{"compound": "V3B2", "space_group": "P4/mbm", "system": "biaxially strained by +0.8% in the (001) plane", "method": "SevenNet-l3i5 (machine-learned potential)", "energy relative to the unstrained cell [meV/atom]": 1.685, "mean in-plane stress, positive in tension [GPa]": 3.436}
{"compound": "PrTeCl", "space_group": "P4/nmm", "method": "PBEsol+SOC", "net moment [μB/atom]": 0.66}
{"compound": "Pb2Zn3S5", "space_group": "R3m", "system": "at 3 GPa", "method": "PBEsol", "volume [Å³/atom]": 22.8}
{"compound": "Sr3In2O6", "space_group": "I4/mmm", "system": "+1.5% biaxial strain in the (001) plane, other dimensions held", "method": "r2SCAN", "hole mass (harmonic mean over directions) [m_e]": 0.891, "energy relative to the unstrained cell [meV/atom]": 5.672, "mean in-plane stress, positive in tension [GPa]": 4.000}
{"compound": "CoPdAu2In", "space_group": "P3m1", "system": "+1% uniaxial strain along [0001]", "method": "r2SCAN", "lattice constant a [Å]": 4.292, "lattice constant c [Å]": 5.730, "density [g/cm³]": 12.24, "mean distance to the nearest neighbour [Å]": 2.677, "shortest distance from Au to its first shell of neighbours [Å]": 2.581, "longest distance from Au to its first shell of neighbours [Å]": 2.934}
{"compound": "Mo2CdC", "space_group": "R3m", "method": "PBEsol", "volume [Å³/atom]": 14.1}
{"compound": "Ti2V2C3", "space_group": "R3m", "system": "under an applied pressure of 6 GPa", "method": "r2SCAN", "volume [Å³/atom]": 10.4}
{"compound": "Ta2Mo9", "space_group": "C2/m", "system": "+2.25% shear, axes [001] and [010]", "method": "r2SCAN", "density of states within about 0.4 eV of the Fermi level [states/eV per atom]": 0.481, "energy relative to the unstrained cell [meV/atom]": 2.697, "shear stress [GPa]": 2.391}
{"compound": "WAu8", "space_group": "I4/mmm", "method": "rMS-RPBEl", "density of states within about 0.2 eV of the Fermi level [states/eV per atom]": 0.536}
{"compound": "NaCaInF6", "space_group": "P3", "method": "DD-r²SCANH", "calculated band gap [eV]": 9.63}
{"compound": "CoPtCu2Al4", "space_group": "P4mm", "method": "r2SCAN", "remark": "doubtful: it relaxed to a cell whose proportions differ from the given one's by over 8%", "calculated band gap [eV]": 0.00}
{"compound": "UGeTe", "space_group": "I4/mmm", "method": "HSE06", "net moment [μB/atom]": 0.67}
{"compound": "YGeTaO6", "space_group": "P-31c", "system": "in the unit cell of YTiTaO6", "method": "SevenNet-l3i5 (machine-learned potential)", "bulk modulus [GPa]": 140}
{"compound": "Rb2CsNbO4", "space_group": "I-42m", "system": "+4.5% shear, axes [001] and [100]", "method": "HSE06", "calculated band gap [eV]": 4.98}
{"compound": "C5H13Cl3N2Zn", "space_group": "P2_1", "method": "rVV10", "remark": "doubtful", "hole mass (harmonic mean over directions) [m_e]": 3.295}
{"compound": "Al2B3As3Sb2", "space_group": "Imm2", "system": "uniaxial strain ε = +1% along [010]", "method": "PBEsol", "density of states within about 0.2 eV of the Fermi level [states/eV per atom]": 0.223, "energy relative to the unstrained cell [meV/atom]": 0.641, "uniaxial stress, positive in tension [GPa]": 0.982}
{"compound": "Mg2HfZrN4", "space_group": "P2/m", "method": "r2SCAN", "remark": "doubtful", "mean electron mass [m_e]": 0.37}
{"compound": "ordered K0.5Na0.5TaO3", "space_group": "Amm2", "system": "biaxially strained by +3% in the (100) plane", "method": "PBEsol", "energy relative to the unstrained cell [meV/atom]": 21.41, "mean in-plane stress, positive in tension [GPa]": 7.752}
{"compound": "PbMn2F6", "space_group": "P-31m", "system": "AFM, alternating (0001) planes", "method": "SCAN+rVV10", "net moment [μB/atom]": 0.00}
{"compound": "Mg3Cu4Ga", "space_group": "I4/mmm", "method": "r2SCAN", "volume [Å³/atom]": 14.5}
{"compound": "Na2Mn3Cl8", "space_group": "R-3m", "system": "spins up-up-down", "method": "B1WC", "largest spin moment on one atom [μB]": 4.521, "energy relative to the parallel start [meV per Mn atom]": -4.076}
{"compound": "beta-trigermanium tetranitride", "space_group": "P6_3/m", "system": "+1.2% shear, axes [1-100] and [11-20]", "method": "PBEsol", "energy relative to the unstrained cell [meV/atom]": 0.379, "shear stress [GPa]": 0.817}
{"compound": "Rh3PO7", "space_group": "R3m", "system": "in the unit cell of Co3PO7", "method": "TM", "density of states within about 0.4 eV of the Fermi level [states/eV per atom]": 0.398}
{"compound": "MgCdSe2", "space_group": "Amm2", "system": "on the lattice of MgCdTe2", "method": "HSE06", "calculated band gap [eV]": 1.87}